Computed values

SrMg₂AsP in P3m1, superlattice with 1/1 periodicity by PBEsol → static dielectric constant ε0 14.7
Rb₂LuGaCl₆ in R3̄ by PBEsol → static dielectric constant ε0 14.4
YMg₂SbO₆ in R3, same cell size and shape as YCd₂SbO₆ by r2SCAN → static dielectric constant ε0 17.1
scheelite calcium wolframate, +1% axial strain in the [001] direction by r2SCAN → static dielectric constant ε0 10.3; vs observed: unstrained CaWO4 (I41/a): static permittivity = 10 (ceramic, microwave frequency, sintered 1150 C)
HfSn₂GeO₈ in Cmm2 by r2SCAN → static dielectric constant ε0 14.7
LuCuO₂ in P6₃/mmc by r2SCAN → static dielectric constant ε0 10.5
CsBaF₃ in R3c by r2SCAN → static dielectric constant ε0 9.4
CsNaIn₂O₂ in Cm by PBEsol → static dielectric constant ε0 11.0